Computed values

Crystal  Symmetry  Case  Method  Remark  Surface formation energy [J/m²]
Ca2SnS4(001) slab  P-4  -  r²SCAN+rVV10  -  0.51
ZnZrN2(0001) slab  R-3m  -  r2SCAN  -  1.31
Mn2Fe2GaGe  P3m1  (0001) surface  r2SCAN  -  1.32
Tl2W2O7  P-1  (1-10) surface  r2SCAN  perhaps lowered by a distortion  0.25
MnFe6Ga(0001) slab  P-6m2  -  r2SCAN  -  1.97
Ag2HgGeTe4(001) slab  I-42m  -  r²SCAN+rVV10  -  0.33
Co2Rh  P63/mmc  (11-22) surface  r2SCAN  -  2.40
LiBa2BiO(112) slab  P4/mmm  -  r²SCAN+rVV10  -  0.56
AlB2-type TaB2  P6/mmm  (10-11) surface  r2SCAN  -  1.51
CsTl3In4Se6  C2/m  (131) surface  r²SCAN+rVV10  perhaps lowered by a distortion  0.37
BaSb2Te4(011) slab  Pnma  -  r2SCAN  -  0.25
Cr2Se2IBr  P3m1  (11-20) surface  r²SCAN+rVV10  -  0.75
wurtzite MnO  P63mc  (10-10) surface  r2SCAN  -  0.96
Fe4SiAs3(20-21) slab  P63/mmc  -  r2SCAN  -  0.97
antiperovskite Ca3SnO(211) slab  -  -  r2SCAN  -  0.99
Co3Ni4Pd  R-3m  (01-12) surface  r2SCAN  -  2.29
Li4Pm2TlAl(01-18) slab  R-3m  -  r2SCAN  -  0.94
SrTa2H7(213) slab  I41md  -  r2SCAN  -  0.80
Fe4GaS8(210) slab  F-43m  treated as non-magnetic  PBEsol  -  0.48
Na7VO6(112) slab  P42/nnm  -  r2SCAN  -  0.44
KSb(10-1) slab  P21/c  -  r2SCAN  -  0.22
Sr2Mg3ZnP4(401) slab  C2/m  -  r2SCAN  -  0.58
C8HS(001) slab  P1  -  r²SCAN+rVV10  -  0.14
NaTcO(AsO4)  C2/c  (22-1) surface  r2SCAN  may be polar  0.71
ZrNb3Fe8(213) slab  I-42d  -  r2SCAN  -  2.68
Tl4Sb4TeS7(10-1) slab  P1  -  r²SCAN+rVV10  -  0.33
AcAgCdSb2(11-20) slab  P3m1  -  r²SCAN+rVV10  -  0.70
calcite-type ScBO3(10-17) slab  -  -  r2SCAN  -  1.21
Ag2GaIO6(01-12) slab  R-3  -  r²SCAN+rVV10  -  0.77
NaRa4B3N6(100) slab  Im-3m  -  r2SCAN  may be polar  1.06
LuTaRu4Sn2  P4/mmm  (113) surface  r2SCAN  -  1.93
BaSrRuNbO6(10-12) slab  P63/mmc  -  r2SCAN  -  1.38